Calculated properties

Task: estimate the DFT-PBE result for monoclinic KNaMgTe2 [#12].
Answer: volume 35.4 Å³/atom

Q: What does DFT-PBE give for tetragonal KNbF6 [#132]?
A: The crystallographic density D_x is 2.82 g/cm³, the energy relative to competing phases is -55 meV atom⁻¹ and the cohesive energy is 5.03 eV/atom.

Q: What does DFT-r2SCAN give for cubic Ni3ZrS4 [#223] (remark: the magnetic order is undecided)?
A: The magnetic moment per atom is 0.00 μB/atom.

Q: What does DFT-PBE give for CoWOF6 [Cmc21]?
A: The largest atom-resolved magnetic moment is 2.54 μ_B, the magnetization is 0.00 T and the ferromagnetic stabilization energy relative to the lowest competing magnetic order is -2 meV per magnetic atom.